According to r2SCAN with HSE06's shift, amorphous La58Hf42 oxynitride with 30% N (remark: a learned potential made the glass) has a calculated Tauc-plot optical bandgap of 3.42 eV and a n(633 nm) of 2.276.
According to r2SCAN+rVV10, a-(Ga2O3)0.235(ZnO)0.42(GeO2)0.346 (remark: a learned potential made the glass) has a mass per unit volume of 4.946 g cm⁻³, a modulus of elasticity of 83.6 GPa, an average number of nearest neighbors per cation of 4.38, an average bond distance of 1.892 angstrom and a ΔE_f of -1.79 eV/atom.
According to r2SCAN with HSE06's shift, amorphous In54Sn29W17 oxide (remark: a learned potential made the glass) has a calculated Tauc-plot optical bandgap of 3.14 eV and a n(633 nm) of 2.080.
At the DFT-r2SCAN level, amorphous Hf62La22Zr16 oxynitride with 45% N (remark: a learned potential made the glass) shows a static relative permittivity ε_r of 24.0.